Calculated properties

Task: estimate the MACE-MPA-0 (machine-learned potential) result for CuIr2Y3 (P4/mmm).
Answer: formation enthalpy -0.6 eV per atom

Task: estimate the PBEsol result for Al3AsInN3 (Pm).
Answer: formation enthalpy -0.7 eV per atom